{"compound": "Na2AlBS4", "space_group": "No. 5", "method": "DSH", "median energy of the optical transitions [eV]": 8.444}
{"compound": "Mg3SnSTe2Se", "space_group": "No. 8", "method": "PBEsol", "median energy of the optical transitions [eV]": 3.538, "energy of mixing from Mg3SnSSe3 and Mg3SnSTe3 in the Cm structure [meV/atom]": 18.49}
{"compound": "LiHfRhPb", "space_group": "No. 216", "method": "HSE06", "median energy of the optical transitions [eV]": 3.826}
{"compound": "GaIn2N3", "space_group": "Cc", "method": "PBEsol", "median energy of the optical transitions [eV]": 4.039}
{"compound": "MgGaAlS3Se", "space_group": "Cm", "method": "PBEsol", "median energy of the optical transitions [eV]": 5.924}
{"compound": "ZnHfN2", "space_group": "Fdd2", "method": "r2SCAN", "median energy of the optical transitions [eV]": 6.492}
{"compound": "La2OSe2", "space_group": "Cmcm", "method": "PBEsol", "median energy of the optical transitions [eV]": 4.974}
{"compound": "MgZn2Se2S", "space_group": "Cm", "method": "PBE0", "median energy of the optical transitions [eV]": 7.675}
{"compound": "IrRh3P8", "space_group": "No. 1", "method": "v2-sregTM", "median energy of the optical transitions [eV]": 3.571}
{"compound": "PbCaZnS3", "space_group": "No. 63", "method": "B3PW91", "median energy of the optical transitions [eV]": 6.004}
{"compound": "CuAg3Zn2Zr2Se8", "space_group": "C2", "method": "MN15", "median energy of the optical transitions [eV]": 6.585}
{"compound": "Zn2SnS4", "space_group": "No. 111", "method": "revTPSS", "median energy of the optical transitions [eV]": 5.711}